Computed values

- La₃RuAu [Pnma]: r²SCAN plasma frequency 2.03 eV, root-mean-square Fermi velocity 2.61 ×10⁵ m/s, resistivity–mean free path product (ρλ) 33.8 ×10⁻¹⁶ Ω m², ħω_p,min 1.83 eV, ωp,max 2.36 eV, product of bulk resistivity and mean free path (ρ0λ) along the optimal axis 26.6 ×10⁻¹⁶ Ω m²
- Ta₁₁Al₄ [P2/m]: r²SCAN plasma frequency 1.87 eV, root-mean-square Fermi velocity 1.91 ×10⁵ m/s, resistivity–mean free path product (ρλ) 29.1 ×10⁻¹⁶ Ω m², ħω_p,min 1.76 eV, ωp,max 1.95 eV, product of bulk resistivity and mean free path (ρ0λ) along the optimal axis 27.9 ×10⁻¹⁶ Ω m²
- La₃RhBi [Cmcm]: r²SCAN+rVV10 plasma frequency 2.30 eV, root-mean-square Fermi velocity 2.63 ×10⁵ m/s, resistivity–mean free path product (ρλ) 26.9 ×10⁻¹⁶ Ω m², ħω_p,min 2.15 eV, ωp,max 2.52 eV, product of bulk resistivity and mean free path (ρ0λ) along the optimal axis 22.8 ×10⁻¹⁶ Ω m²
- ZrCuGaAl [Pmmm]: r²SCAN plasma frequency 4.92 eV, root-mean-square Fermi velocity 6.72 ×10⁵ m/s, resistivity–mean free path product (ρλ) 14.7 ×10⁻¹⁶ Ω m², ħω_p,min 4.54 eV, ωp,max 5.39 eV, product of bulk resistivity and mean free path (ρ0λ) along the optimal axis 11.4 ×10⁻¹⁶ Ω m²
- Hf₃TaRh₂ [P4/mmm]: r²SCAN plasma frequency 4.80 eV, root-mean-square Fermi velocity 5.29 ×10⁵ m/s, resistivity–mean free path product (ρλ) 11.5 ×10⁻¹⁶ Ω m², ħω_p,min 2.40 eV, ωp,max 5.63 eV, product of bulk resistivity and mean free path (ρ0λ) along the optimal axis 8.45 ×10⁻¹⁶ Ω m²
- Zr₅Ru₁₉P₁₂ [P-62m]: r²SCAN plasma frequency 1.79 eV, root-mean-square Fermi velocity 1.91 ×10⁵ m/s, resistivity–mean free path product (ρλ) 31.1 ×10⁻¹⁶ Ω m², ħω_p,min 1.01 eV, ωp,max 2.76 eV, product of bulk resistivity and mean free path (ρ0λ) along the optimal axis 13.6 ×10⁻¹⁶ Ω m²
- Co₂FeSe₄ [Cm]: r²SCAN plasma frequency 1.23 eV, root-mean-square Fermi velocity 1.68 ×10⁵ m/s, resistivity–mean free path product (ρλ) 58.2 ×10⁻¹⁶ Ω m², ħω_p,min 0.78 eV, ωp,max 1.44 eV, product of bulk resistivity and mean free path (ρ0λ) along the optimal axis 44.2 ×10⁻¹⁶ Ω m²
- Ir₃PtGe₄ [Pm]: r²SCAN plasma frequency 3.94 eV, root-mean-square Fermi velocity 5.54 ×10⁵ m/s, resistivity–mean free path product (ρλ) 19.4 ×10⁻¹⁶ Ω m², ħω_p,min 2.27 eV, ωp,max 5.55 eV, product of bulk resistivity and mean free path (ρ0λ) along the optimal axis 10.9 ×10⁻¹⁶ Ω m²
- PdAlSi [F-43m]: r²SCAN plasma frequency 7.49 eV, root-mean-square Fermi velocity 10.4 ×10⁵ m/s, resistivity–mean free path product (ρλ) 9.62 ×10⁻¹⁶ Ω m²
- Fe₄CoAl [P4/mmm]: r²SCAN plasma frequency 5.28 eV, root-mean-square Fermi velocity 4.52 ×10⁵ m/s, resistivity–mean free path product (ρλ) 11.1 ×10⁻¹⁶ Ω m², ħω_p,min 5.26 eV, ωp,max 5.31 eV, product of bulk resistivity and mean free path (ρ0λ) along the optimal axis 10.8 ×10⁻¹⁶ Ω m²
- PrRh₂Sn₄ [Pnma]: r²SCAN plasma frequency 2.81 eV, root-mean-square Fermi velocity 4.53 ×10⁵ m/s, resistivity–mean free path product (ρλ) 31.1 ×10⁻¹⁶ Ω m², ħω_p,min 1.44 eV, ωp,max 4.10 eV, product of bulk resistivity and mean free path (ρ0λ) along the optimal axis 15.7 ×10⁻¹⁶ Ω m²
- La₄Mg₃Al [R-3m]: r²SCAN plasma frequency 2.45 eV, root-mean-square Fermi velocity 2.49 ×10⁵ m/s, resistivity–mean free path product (ρλ) 22.0 ×10⁻¹⁶ Ω m², ħω_p,min 2.23 eV, ωp,max 2.56 eV, product of bulk resistivity and mean free path (ρ0λ) along the optimal axis 20.4 ×10⁻¹⁶ Ω m²
- NbPd₂Te₃ [P2₁/m]: r²SCAN+rVV10 plasma frequency 2.31 eV, root-mean-square Fermi velocity 3.17 ×10⁵ m/s, resistivity–mean free path product (ρλ) 32.9 ×10⁻¹⁶ Ω m², ħω_p,min 1.12 eV, ωp,max 3.30 eV, product of bulk resistivity and mean free path (ρ0λ) along the optimal axis 17.6 ×10⁻¹⁶ Ω m²
- MgPtZn₂ [I4/mmm]: r²SCAN plasma frequency 6.79 eV, root-mean-square Fermi velocity 11.0 ×10⁵ m/s, resistivity–mean free path product (ρλ) 12.1 ×10⁻¹⁶ Ω m², ħω_p,min 5.39 eV, ωp,max 7.39 eV, product of bulk resistivity and mean free path (ρ0λ) along the optimal axis 10.8 ×10⁻¹⁶ Ω m²
- Ta₃Rh₄Pd [Pmma]: r²SCAN plasma frequency 2.90 eV, root-mean-square Fermi velocity 2.65 ×10⁵ m/s, resistivity–mean free path product (ρλ) 17.3 ×10⁻¹⁶ Ω m², ħω_p,min 2.43 eV, ωp,max 3.15 eV, product of bulk resistivity and mean free path (ρ0λ) along the optimal axis 14.4 ×10⁻¹⁶ Ω m²
- Cu₉Al₂Ge [P4/mmm]: r²SCAN plasma frequency 7.45 eV, root-mean-square Fermi velocity 9.77 ×10⁵ m/s, resistivity–mean free path product (ρλ) 8.97 ×10⁻¹⁶ Ω m², ħω_p,min 7.14 eV, ωp,max 7.60 eV, product of bulk resistivity and mean free path (ρ0λ) along the optimal axis 8.61 ×10⁻¹⁶ Ω m²
- α-MoB2 [P6/mmm]: r²SCAN plasma frequency 8.46 eV, root-mean-square Fermi velocity 6.96 ×10⁵ m/s, resistivity–mean free path product (ρλ) 5.14 ×10⁻¹⁶ Ω m², ħω_p,min 8.13 eV, ωp,max 9.08 eV, product of bulk resistivity and mean free path (ρ0λ) along the optimal axis 4.54 ×10⁻¹⁶ Ω m²
- Sr₃IrGa [Pmmn]: r²SCAN plasma frequency 2.95 eV, root-mean-square Fermi velocity 4.25 ×10⁵ m/s, resistivity–mean free path product (ρλ) 26.3 ×10⁻¹⁶ Ω m², ħω_p,min 1.60 eV, ωp,max 3.55 eV, product of bulk resistivity and mean free path (ρ0λ) along the optimal axis 19.3 ×10⁻¹⁶ Ω m²
- Ca₃MgAg₄ [P4/mmm]: r²SCAN plasma frequency 5.32 eV, root-mean-square Fermi velocity 6.94 ×10⁵ m/s, resistivity–mean free path product (ρλ) 13.2 ×10⁻¹⁶ Ω m², ħω_p,min 5.29 eV, ωp,max 5.38 eV, product of bulk resistivity and mean free path (ρ0λ) along the optimal axis 12.1 ×10⁻¹⁶ Ω m²
- Y₂VIr₄Ge₃ [P-4m2]: r²SCAN plasma frequency 2.48 eV, root-mean-square Fermi velocity 2.80 ×10⁵ m/s, resistivity–mean free path product (ρλ) 24.7 ×10⁻¹⁶ Ω m², ħω_p,min 1.05 eV, ωp,max 2.95 eV, product of bulk resistivity and mean free path (ρ0λ) along the optimal axis 17.7 ×10⁻¹⁶ Ω m²
- Hf5PdSn3 [P63/mcm]: r²SCAN plasma frequency 2.87 eV, root-mean-square Fermi velocity 3.18 ×10⁵ m/s, resistivity–mean free path product (ρλ) 20.8 ×10⁻¹⁶ Ω m², ħω_p,min 2.03 eV, ωp,max 4.04 eV, product of bulk resistivity and mean free path (ρ0λ) along the optimal axis 11.5 ×10⁻¹⁶ Ω m²
- Mg₂NbB₆ [P6/mmm]: r²SCAN plasma frequency 4.27 eV, root-mean-square Fermi velocity 6.64 ×10⁵ m/s, resistivity–mean free path product (ρλ) 18.7 ×10⁻¹⁶ Ω m², ħω_p,min 1.95 eV, ωp,max 6.86 eV, product of bulk resistivity and mean free path (ρ0λ) along the optimal axis 7.55 ×10⁻¹⁶ Ω m²
- Y₂AuO₂ [I4/mmm]: r²SCAN plasma frequency 4.19 eV, root-mean-square Fermi velocity 8.30 ×10⁵ m/s, resistivity–mean free path product (ρλ) 23.4 ×10⁻¹⁶ Ω m², ħω_p,min 0.48 eV, ωp,max 5.12 eV, product of bulk resistivity and mean free path (ρ0λ) along the optimal axis 15.6 ×10⁻¹⁶ Ω m²
- Mg3Cu4P4 [Immm]: r²SCAN plasma frequency 2.76 eV, root-mean-square Fermi velocity 4.54 ×10⁵ m/s, resistivity–mean free path product (ρλ) 31.2 ×10⁻¹⁶ Ω m², ħω_p,min 2.17 eV, ωp,max 3.14 eV, product of bulk resistivity and mean free path (ρ0λ) along the optimal axis 24.7 ×10⁻¹⁶ Ω m²
- Ti₂FeNiIr₂Al₂ [P-4m2]: r²SCAN plasma frequency 3.64 eV, root-mean-square Fermi velocity 4.12 ×10⁵ m/s, resistivity–mean free path product (ρλ) 15.5 ×10⁻¹⁶ Ω m², ħω_p,min 2.98 eV, ωp,max 3.94 eV, product of bulk resistivity and mean free path (ρ0λ) along the optimal axis 13.3 ×10⁻¹⁶ Ω m²
- Mg₂RhAl₄Ge₂ [I4/mmm]: r²SCAN plasma frequency 3.36 eV, root-mean-square Fermi velocity 7.36 ×10⁵ m/s, resistivity–mean free path product (ρλ) 34.8 ×10⁻¹⁶ Ω m², ħω_p,min 1.81 eV, ωp,max 3.91 eV, product of bulk resistivity and mean free path (ρ0λ) along the optimal axis 26.2 ×10⁻¹⁶ Ω m²
- YPd₃As₂ [C2/m]: r²SCAN plasma frequency 2.51 eV, root-mean-square Fermi velocity 3.15 ×10⁵ m/s, resistivity–mean free path product (ρλ) 26.7 ×10⁻¹⁶ Ω m², ħω_p,min 1.94 eV, ωp,max 3.09 eV, product of bulk resistivity and mean free path (ρ0λ) along the optimal axis 19.8 ×10⁻¹⁶ Ω m²
- Sc₂Ni₆C [Fm-3m]: r²SCAN plasma frequency 2.45 eV, root-mean-square Fermi velocity 1.77 ×10⁵ m/s, resistivity–mean free path product (ρλ) 24.8 ×10⁻¹⁶ Ω m²
- NaSn₅ [P-42₁m]: r²SCAN plasma frequency 4.33 eV, root-mean-square Fermi velocity 11.6 ×10⁵ m/s, resistivity–mean free path product (ρλ) 31.6 ×10⁻¹⁶ Ω m², ħω_p,min 0.72 eV, ωp,max 5.27 eV, product of bulk resistivity and mean free path (ρ0λ) along the optimal axis 21.5 ×10⁻¹⁶ Ω m²
- CaAg₂Au₁₀ [Fmmm]: r²SCAN plasma frequency 5.17 eV, root-mean-square Fermi velocity 9.24 ×10⁵ m/s, resistivity–mean free path product (ρλ) 18.0 ×10⁻¹⁶ Ω m², ħω_p,min 4.82 eV, ωp,max 5.50 eV, product of bulk resistivity and mean free path (ρ0λ) along the optimal axis 16.7 ×10⁻¹⁶ Ω m²
- Sc₄Co₃Au [P4/mmm]: r²SCAN plasma frequency 3.55 eV, root-mean-square Fermi velocity 4.53 ×10⁵ m/s, resistivity–mean free path product (ρλ) 20.1 ×10⁻¹⁶ Ω m², ħω_p,min 1.33 eV, ωp,max 4.25 eV, product of bulk resistivity and mean free path (ρ0λ) along the optimal axis 14.7 ×10⁻¹⁶ Ω m²
- BaPt₂ZnSn [I-4m2]: r²SCAN plasma frequency 5.12 eV, root-mean-square Fermi velocity 6.76 ×10⁵ m/s, resistivity–mean free path product (ρλ) 13.0 ×10⁻¹⁶ Ω m², ħω_p,min 3.98 eV, ωp,max 5.61 eV, product of bulk resistivity and mean free path (ρ0λ) along the optimal axis 10.7 ×10⁻¹⁶ Ω m²